First-principles data

GFN1-xTB (tight binding) gives rhombohedral Ga2Al2BAs5 (R3m) (remark: without LO-TO splitting) a highest zone-center phonon frequency of 587 cm⁻¹.